Calculated properties

r2SCAN meta-GGA predicts that hexagonal Mg14CuSn (P-6m2, No. 187) has a Cu 3d electron count per atom (filled states) of 9.9, a barycentre of the filled part of the Cu 3d band referenced to the Fermi energy of -2.84 eV, a Sn 5s electron count per atom (filled states) of 1.9, a barycentre of the filled part of the Sn 5s band referenced to the Fermi energy of -7.57 eV, a Sn 5p electron count per atom (filled states) of 4.2 and a barycentre of the filled part of the Sn 5p band referenced to the Fermi energy of -3.03 eV.
r2SCAN meta-GGA predicts that NiPd2Pt (P4mm) has a real part of the relative permittivity at 633 nm of -18 and an ε″(633 nm) of 18.
r²SCAN+rVV10 gives LaAmCl6 (P-6) an energy above the ground-state hull of 3 meV/atom, a cohesive energy per atom of 4.47 eV per atom, a theoretical density of 4.84 g/cm³ and a ΔEf with SOC of -2.646 eV per atom.
r2SCAN meta-GGA gives CoTeSe (P213) a minimum Co–Se interatomic distance of 2.51 Å and a minimum Co–Te interatomic distance of 2.59 Å.
r2SCAN meta-GGA gives orthorhombic BaIn2GaSn (Imm2, No. 44) a wavelength of the reflectance dip of 660 nm and a reflectance at the dip minimum of 57 %.
r2SCAN meta-GGA gives orthorhombic Pd2PtSi (Fmmm, No. 69) a zz component of the Si electric-field-gradient tensor in its principal axis system of -3.16 ×10²¹ V/m² and an EFG asymmetry parameter η at the Si site of 0.20.
r2SCAN meta-GGA gives orthorhombic CsB3S5 (P212121, No. 19) a Cs 5p electron count per atom (filled states) of 6.0, a DOS-weighted average of E − E_VBM over occupied Cs 5p states of -7.75 eV, a B 2p electron count per atom (filled states) of 2.3, a S 3p electron count per atom (filled states) of 4.4 and a DOS-weighted average of E − E_VBM over occupied S 3p states of -2.66 eV.
r2SCAN meta-GGA predicts that monoclinic Ag3Au2In (C2/c, No. 15) has a cell volume per atom of 18 Å^3/atom.
r2SCAN meta-GGA gives rhombohedral Y3Ir7B2 (R-3m, No. 166) an average net Bader charge per Y atom of 1.76 e, an average net Bader charge per Ir atom of -0.78 e and an average net Bader charge per B atom of 0.11 e.
r2SCAN meta-GGA gives Sc6Rh5Ga (Immm) a zz component of the Ga electric-field-gradient tensor in its principal axis system of -0.63 ×10²¹ V/m², an EFG asymmetry parameter η at the Ga site of 0.86, a magnitude of e²qQ/h at the Ga site of 2.60 MHz and a frequency of the uppermost Ga NQR line of 1.45 MHz.
r²SCAN+rVV10 gives triclinic C24H30Dy2O18P6 (P-1, No. 2) (remark: 4f levels left out) an energy above the ground-state hull of 86 meV/atom and a theoretical density of 2.28 g/cm³.
r2SCAN meta-GGA predicts that tetragonal Nb2Pd3Cu (P4/mmm, No. 123) has a maximum ρλ over the transport axes of 11.3 ×10⁻¹⁶ Ω m².
r²SCAN+rVV10 gives Rb2AgRhBr6 (P-3m1) a minimum Rh–Br interatomic distance of 2.52 Å, a minimum Ag–Br interatomic distance of 2.81 Å and a minimum Rb–Br interatomic distance of 3.59 Å.
r²SCAN+rVV10 predicts that tetragonal BeSnSb2 (I-42d, No. 122) has a zz component of the Be electric-field-gradient tensor in its principal axis system of -0.043 ×10²¹ V/m², an EFG asymmetry parameter η at the Be site of 0.00, a magnitude of e²qQ/h at the Be site of 0.055 MHz, a frequency of the uppermost Be NQR line of 0.027 MHz, a zz component of the Sn electric-field-gradient tensor in its principal axis system of 0.90 ×10²¹ V/m² and an EFG asymmetry parameter η at the Sn site of 0.00.
r2SCAN meta-GGA predicts that tetragonal Sc8Sn (I4/mmm, No. 139) has a maximum ρλ over the transport axes of 29.6 ×10⁻¹⁶ Ω m².
r²SCAN+rVV10 shifted to the HSE06 gap gives C7H11NOS (P-1) an E_onset (direct absorption, α = 1/μm) of 5.69 eV, a calculated absorption onset energy minus bandgap of 0.48 eV, an E_onset (direct absorption, α = 10/μm) of 6.27 eV, a 589 nm absorption coefficient due to k-conserving transitions of 0.00 per μm and an ideal PCE at 0.5 μm absorber thickness (direct transitions only) of 0.0 %.
r2SCAN meta-GGA predicts that YbBi2S4 (Pnma) has an average net Bader charge per Yb atom of 1.62 e, an average net Bader charge per Bi atom of 1.32 e and an average net Bader charge per S atom of -1.07 e.
r²SCAN+rVV10 gives CsEuVS4 (P21/m) an effective electron mass in the b direction of 1.4 m_0, an electron effective mass along a of 2.8 m_0 and a me* (⊥ ab) of 29 m_0.
r2SCAN meta-GGA predicts that Tl2HfF6 (P-3m1) has a me* (DOS) of 0.96 m_0, an effective density of states in the conduction band at 300 K of 2.4e+19 cm⁻³, an energy difference between the first and second conduction bands of 1.04 eV, a hole effective mass of 2.0 m_0, a hole density-of-states effective mass of 4.0 m_0 and a NV (300 K) of 2e+20 cm⁻³.
r2SCAN meta-GGA gives orthorhombic Y2Cu3Au (Imm2, No. 44) a DOS at the Fermi level of 0.50 per eV per atom.
r2SCAN meta-GGA gives Au2InGa2 (P63/mmc) a magnitude of e²qQ/h at the Ga site of 11.0 MHz and a frequency of the uppermost Ga NQR line of 5.48 MHz.
r2SCAN meta-GGA predicts that rhombohedral SrCa2Zn2In2 (R-3m, No. 166) has a Zn 3d electron count per atom (filled states) of 10, a barycentre of the filled part of the Zn 3d band referenced to the Fermi energy of -7.29 eV, an In 5s electron count per atom (filled states) of 1.6, a barycentre of the filled part of the In 5s band referenced to the Fermi energy of -5.52 eV, an In 5p electron count per atom (filled states) of 3.8 and a barycentre of the filled part of the In 5p band referenced to the Fermi energy of -1.51 eV.
As measured, LiMnPO4 (Pnma) has a refractive index of 1.673 (at 589 nm, greatest principal value). As measured, LiMnPO4 (lithiophilite, Pnma) has a size of the birefringence of 0.014 (at 589 nm, approximate maximum birefringence). r²SCAN+U shifted to the HSE06 gap gives orthorhombic LiMnPO4 (lithium manganese phosphate) (Cmcm, No. 63) a long-wavelength refractive index of 1.69, a clamped-ion dielectric permittivity ε(∞) of 2.87, a real part of the complex refractive index at 589 nm of 1.71, a long-wavelength birefringence of 0.012, a Δn(589 nm) of 0.012 and an Abbe value of 65.
r²SCAN+U+rVV10 predicts that rhombohedral CdMn3I8 (R-3m, No. 166) has a mean Mn spin moment together with the spin it induces in its surroundings of 5 Bohr magnetons.